With r²SCAN, we obtain for a neutral vacancy on the copper sublattice (V_Cu) (site 2 of 3) in Cu₆NbWTe₈ (space group P4̄m2) (32-site supercell) a density of states within about 0.4 eV of the Fermi energy of 0.428 states/eV per atom.
As measured, ZnSe (F-43m) has an electron affinity of 3.9 eV. Calculations on the (11-20) surface of ZnSe (space group R3m) (6.0 Å film) with HISS yield an electron affinity χ of 3.23 eV.